Simulation summary

## K3SiS3 [C2/m]
r2SCAN results
modulus of rigidity: 15 GPa
modulus of elasticity in tension: 37 GPa

## wurtz-stannite CdCu2SiSe4
r2SCAN results
modulus of rigidity: 26 GPa
modulus of elasticity in tension: 68 GPa

## YRbTe2 [P6_3/mmc]
r2SCAN+rVV10 results
modulus of rigidity: 19 GPa
modulus of elasticity in tension: 47 GPa

## Cu3Ni5 [R-3m]
r2SCAN results
modulus of rigidity: 85 GPa
modulus of elasticity in tension: 222 GPa

## Sc5Sb4Te [Immm]
r2SCAN results
modulus of rigidity: 43 GPa
modulus of elasticity in tension: 107 GPa

## Ho5SiS4 [I4/m]
r2SCAN results
modulus of rigidity: 60 GPa
modulus of elasticity in tension: 148 GPa

## Rh18Zn11B8 [P4/mbm]
r2SCAN results
modulus of rigidity: 86 GPa
modulus of elasticity in tension: 228 GPa

## ordered HgTe0.8Se0.2 [R3m]
r2SCAN results
modulus of rigidity: 13 GPa
modulus of elasticity in tension: 36 GPa